Computed values

Calculations on the band of the twist of CH2 bonded to two C (mixed with the rock of CH3 bonded to C; one mode per cell) at the reacting site before the step O-Ru(EtCp)* + N2H4 → O-Ru(NHNH2)* + EtCpH (earlier: Ru(EtCp)(dmpd) binds at O-H and loses dmpd as Hdmpd; dmpd = 2,4-dimethylpentadienyl) on α-cristobalite SiO2(101) with 4.9 single silanols per nm² (1.6 nm² cell) with PBEsol (remark: not checked against measurements; another conformer than in r2SCAN+rVV10) yield a surface-normal component of the infrared intensity per cell of 0.1 km/mol.
With HSE06 on r2SCAN geometries, we obtain for a Ga atom (bonded to 4 O; 3.42 Å from the defect) at an O vacancy with one H 3.4 Å away (charge -1; as H on metal; the missing O was bonded to 2 In, 1 Ga and 1 Zn; the metals nearest to the vacant site are In at 1.5 Å, In at 1.8 Å, In at 2.6 Å, In at 2.8 Å and Ga at 3.4 Å) in amorphous In-Ga-Zn oxide (In:Ga:Zn = 2:3:1) (remark: such values missed their lab check; a learned potential made the glass; metals trap two of the electrons, and in HSE06 such forms are almost never as stable as charge +1; the sign means little, as η is near 1) a ⁷¹Ga quadrupolar coupling constant C_Q of -15.2 MHz.
With harmonic transition-state theory on rev-vdW-DF2, we obtain for the reaction Sc(Me-amd)Cp2* + H* → ScCp2* + HMe-amd* on Al/Sc-terminated Al3Sc(111) precovered with 6.9 H per nm² (2.03 nm² cell, HMe-amd: N,N'-dimethylacetamidine, Me-amd: N,N'-dimethylacetamidinate) (remark: this method missed its lab check on clean surfaces' barriers; the layer rearranges into a higher form than its reference, and a lower one may exist; the search may have missed a lower arrangement of the layer; only an estimate, as no saddle converged; may be too fast, as any rise to the separated fragments isn't counted) a lg(k_f/s⁻¹) at 200 °C, site-normalised, unit coverages of -14.2, a lg(k_f/s⁻¹) at 300 °C, site-normalised, unit coverages of -9.6 and a lg(k_f/s⁻¹) at 400 °C, site-normalised, unit coverages of -6.5.
With ωB97X-V, we obtain for the transition state of the gas-phase ligand exchange MoO(CH3)2Cl2 + Al(CH3)3 → MoO(CH3)3Cl + Al(CH3)2Cl (singlet path) a d(Mo–Cl) of the breaking bond of 2.39 angstrom, a Mayer bond order of the breaking Mo–Cl bond of 0.80, a d(Al–C) of the breaking bond of 2.02 angstrom, a Mayer bond order of the breaking Al–C bond of 0.83, an interatomic distance R(Mo-C) of the incipient bond of 2.87 angstrom and a BO_Mayer(Mo–C) of the forming bond of 0.28.
With rev-vdW-DF2, we obtain for COOH on Rh(111) in the presence of preadsorbed EtCp (1.9 ligands/nm²) (cell cross-section 1.57 nm^2) a nearest surface Rh distance from adsorbate O of 2.22 angstrom, a nearest surface Rh distance from adsorbate C of 1.96 angstrom, a d_max(O-C) within the adsorbate of 1.35 angstrom and an intra-adsorbate O–H bond length of 0.98 angstrom.
Calculations on a Zn atom (bonded to 4 O; 3.27 Å from the defect) at an O vacancy holding one H (charge -1; as H on metal; the missing O was bonded to 2 In and 1 Zn; nearest metals In at 1.8 Å, In at 1.9 Å, Zn at 2.2 Å, Ga at 3.3 Å and Zn at 3.5 Å) in melt-quenched amorphous InGaZnO4 (quench rate 3 K/ps) with r2SCAN (remark: such values missed their lab check; a learned potential made the glass; it may ionize in a larger cell; metals trap two of the electrons, and in HSE06 such forms are almost never as stable as charge +1) yield a ⁶⁷Zn NMR quadrupolar coupling parameter C_Q of 28.2 MHz and an EFG asymmetry parameter η of 0.78.
With DD-r2SCAN, we obtain for a vacancy of N next to interstitial H in β-Si3N4 in P63/m (on the N site with 3 Si neighbours at a mean 1.74 Å, net spin 0 μB at charge -2 and 1 μB at charge -3) (remark: such values missed their lab check) an E_rel (q = -2, from the q = -3 geometry) of 1.18 eV, an electron–phonon coupling strength (Huang–Rhys factor) in charge state -2, from the geometry of charge state -3 of 21, an accepting-mode phonon energy ħΩ for charge state -2, along the -2/-3 configuration coordinate of 50 meV, an E_rel (q = -3, from the q = -2 geometry) of 1.04 eV, an electron–phonon coupling strength (Huang–Rhys factor) in charge state -3, from the geometry of charge state -2 of 19 and an accepting-mode phonon energy ħΩ for charge state -3, along the -2/-3 configuration coordinate of 48 meV.
With DD-PBE0 on HSE06 geometries, we obtain for the vacancy–Ga complex (V_Al–Ga_Al) in theta-Al2O3 in C2/m, monoclinic (charge -2, spin 1/2, on the Al site with 4 O at a mean 1.77 Å and the Al site with 4 O at a mean 1.77 Å, about C1 symmetry, nucleus: O with 4 Al at 1.80 to 2.04 Å, 2.6 Å from the atom with the most spin) an isotropic ¹⁷O hyperfine constant A_iso of -8.06 MHz, a uniaxial hyperfine constant b of the oxygen-17 nucleus (A∥ = a + 2b) of -5.39 MHz, a ¹⁷O quadrupole coupling constant of -0.96 MHz and a local spin population from Voronoi analysis of 0.027 electrons.
Calculations on one Ne atom in a-Y2Si2O7 (at one cell's bottleneck, in a ring of 2 Y, 3 Si and 5 O atoms, centred 1.22 Å from the nearest atom of the undisturbed glass, closest contact Ne to O 2.34 Å) with rev-vdW-DF2 on r2SCAN+rVV10 geometries (remark: not checked against measurements; a learned potential made the glass; bonds of the glass change) yield an E_a for permeation (highest transition state on the easiest route through the glass vs. the free gas) of 2.20 eV and a diffusion barrier (highest point on the lowest-barrier path through the glass, relative to the lowest-energy site) of 2.01 eV.
Calculations on an O atom (bonded to 1 In and 3 Zn; 2.98 Å from the defect) at an O vacancy holding one H (charge +1; as H on metal; the missing O was bonded to 2 In and 2 Zn; nearest metals Zn at 2.0 Å, In at 2.1 Å, Zn at 2.1 Å, In at 2.5 Å and Zn at 2.9 Å) in amorphous In-Zn oxide (In:Zn = 1:2) with HSE06 on r2SCAN geometries (remark: such values missed their lab check; a learned potential made the glass) yield a ¹⁷O QCC (C_Q) of 3.56 MHz.
Calculations on gaseous SbH(iPr)2 (name: hydridodiisopropylantimony) with CCSD(T)//ωB97X-D3(BJ) (remark: not checked against measurements) yield a vertical ionisation energy (VIE) of 8.28 eV and an adiabatic ionization energy of 7.83 eV.
With r2SCAN on HSE06 geometries, we obtain for Al on Zr's site next to N on O's site in HfZrO4 in Pc (polar orthorhombic phase, Hf and Zr in alternate (001) planes, charge +3, spin 1/2, on the O site with 1 Hf and 2 Zr at a mean 2.11 Å, about C1 symmetry, nucleus: Zr with 7 O at 2.09 to 2.30 Å, 3.01 Å from the atom with the most spin) (remark: the isotropic part is numerically unsure by about 3 MHz; the isotropic part lacks core polarization; in a test radical the isotropic part was over 25% off the all-electron value) an a_iso(⁹¹Zr) of -3.61 MHz.